Calculated properties

Formula	Symmetry	Case	Method	Remark	Result	observed
GeSi₁₃	C2	neutral silicon vacancy (site 5 of 7), 56-atom cell, Ge-rich	DFT-r2SCAN	doubtful: it includes the strain energy of another functional's geometry	E_form 4.1 eV	-
LaTeSe₂O	P4/nmm	(101) face, 7.9 Å film	DFT-r2SCAN	-	surface energy 0.6 J/m2	-
CuY₂Mg₃	P6₃/mmc	-	SevenNet-0 (machine-learned potential)	-	bulk modulus 46 GPa	-
Y2RuNi	Fm-3m	(110) surface, 4.7 Å film	DFT-PBEsol	-	surface energy 1.3 J/m2	-
Fe₅Sb₄	Imm2	-	DFT-r2SCAN	-	atomic volume 17 Å³ per atom	-
Sn₂CdTe₃	I4/mmm	(100) face, 8.8 Å film	DFT-r2SCAN	-	surface energy 0.2 J/m2	-
Y4Ru2Ag	-	(0001) film, about 8 Å thick (on the ordered crystal's own axes), with Gd for the outermost Y	DFT-HSE06	-	workfunction 2.6 eV	-
double perovskite TiZnLa₂O₆	-	hafnium-on-lanthanum substitution, 1 in 8	r2SCAN+D3(BJ)	-	net spin magnetisation per cell 1 μB; highest spin moment of any atom 0.618 μB	-
Al₄SrO₇	C2/c	selenium-on-aluminum substitution (site 1 of 2), 1 in 8	RS-DDH	-	theoretical width of the largest electronic gap close to EF 3.873 eV; theoretical highest occupied to lowest unoccupied eigenvalue gap 3.873 eV; net spin magnetisation per cell 1 μB; highest spin moment of any atom 0.439 μB	Al4SrO7 (C2/c): optical gap 5.11 eV (powder, doped with 15% Dy3+, combustion synthesis, UV absorption)
IrRh2Pt	P4/mmm	-	PET-OMAD-S (machine-learned potential)	-	elastic tensor component C44 176.3 GPa; polycrystalline Poisson's ratio ν (Hill average) 0.271; longitudinal sound velocity vl (polycrystalline) 5.490 km s⁻¹; polycrystalline transverse sound velocity 3.076 km s⁻¹; Debye characteristic temperature from elastic data 423.0 K	-
TaSn2S4Se2	P-3m1	neutral Sn interstitial, 36-atom cell, from the pure elements	r2SCAN+D3(BJ)	-	E_form 0.7 eV	-
epsilon-TaN	P6̄2m	-	WC	-	density of states within about 0.4 eV of the Fermi energy 0.117 states/eV per atom	-